Simulation summary

cesium sodium neptunium selenide (Cs2Na2NpSe4) (C2/m, #12); r2SCAN+rVV10; electron mass (along b): 4.1 m_e; electron mass (at 30° from [101]): 48 m_e
Na2MnHfS4 (P2/m); r2SCAN; electron mass (along b): 0.27 m_e; electron mass (along [101]): 0.93 m_e; electron mass (at 3° from [10−1]): 24 m_e